rutile germanium(IV) oxide in No. 136, Mn-for-Ge substitution, charge -1, spin 2, about D2h symmetry, nucleus: Mn with 6 O at 1.92 to 2.04 Å, part of the defect and with the most spin by hybrid DFT (HSE06) (remark: transition-metal guests' couplings missed their lab check; the orbital term is left out, and may be large) => ⁵⁵Mn A-tensor principal component (smallest in magnitude) -65.4 MHz, ⁵⁵Mn principal hyperfine coupling constant of intermediate magnitude -168 MHz, ⁵⁵Mn principal hyperfine coupling constant (largest in magnitude) -168 MHz, core-polarization (CP) term of the ⁵⁵Mn isotropic HFCC -241 MHz